{"formula": "bare (110)-oriented tungsten surface", "case": "surface W atom (bonded to 10 W, and to O of the adsorbate; 0.1 Å above the adsorbate-free surface's top heavy atom) beside intact adsorbed EtOH, adsorbed at an areal density of 0.88/nm²", "xc": "PBEsol ΔSCF on r2SCAN+rVV10 geometries", "remark": "its lab check passed, but had no case like this", "E_B(W 4f7/2) (E_F = 0, calibrated to one experimental line) [eV]": 31.45, "W 4f7/2 relative binding energy (substrate line set to zero) [eV]": 0.06}
{"formula": "amorphous HfO2 on monolayer WS2", "case": "mean line of the regular W atoms inside the monolayer WS2 in a stack", "xc": "r2SCAN ΔSCF on HSE06+D3(BJ) geometries", "remark": "one small model of the interface", "core-level W 4f7/2 binding energy (from the valence band maximum of monolayer WS2, calibrated to one measured line) [eV]": 31.62}
{"formula": "W(110)/m-HfO₂(010)/W(110) (+5.6 O/nm²)", "case": "W atom (bonded to 1 O at 2.41 Å, 8 W at 2.57 to 3.22 Å and 1 Al at 2.69 Å; bonded to the added Al; in the electrode's outer plane) at Al on W's site (in the electrode's outer plane) in a stack", "xc": "PBEsol ΔSCF on r2SCAN geometries", "remark": "atoms' shifts narrowly missed their lab check; one small model of the interface", "E_B(W 4f7/2) relative to E_F, calibrated to one measured peak [eV]": 30.80, "W 4f core-level shift relative to the mean binding energy inside the defect-free electrode [eV]": -0.34, "initial-state term of the W 4f XPS chemical shift, measured from the mean peak position within the electrode of the model without the defect [eV]": -0.15, "final-state shift ΔE_final(W 4f) from the defect-free electrode-interior average [eV]": -0.19}
{"formula": "bare (110)-oriented molybdenum surface", "case": "W atom (in F3W; bonded to 3 F, and to 2 Mo of the surface) of the adsorbed product of the step WF4* → WF3* + F* (earlier: WF6 dissociates at its bond to F, then the fragment gives F to the face), adsorbed at an areal density of 0.89/nm²", "xc": "RPBE ΔSCF on r2SCAN+rVV10 geometries", "remark": "its lab check passed, but had no case like this; its calibration, in a metal, may not carry over; the product may have lower forms; less sure for a transition metal in a compound", "E_B(W 4f7/2) (E_F = 0, calibrated to one experimental line) [eV]": 31.93}
{"formula": "bare (0001)-oriented ruthenium surface", "case": "W atom (in C5O5W; bonded to 5 C, and to 3 Ru of the surface) of reacted W(CO)6 (split into C5O5W (on Ru) and CO (on Ru)), adsorbed at an areal density of 0.99/nm²", "xc": "RPBE ΔSCF on r2SCAN+rVV10 geometries", "remark": "its lab check passed, but had no case like this; its calibration, in a metal, may not carry over; other products may be lower; less sure for a transition metal in a compound", "E_B(W 4f7/2) (E_F = 0, calibrated to one experimental line) [eV]": 31.09}